Computed values

According to PBEsol, orthorhombic Zn3Mg2O5 (space group #44) has an energy of formation of -1.93 eV per atom.
At the PET-MAD-S 1.6 (machine-learned potential) level, rhombohedral Al5AsSb4 (space group #160) shows an energy of formation of -0.31 eV per atom.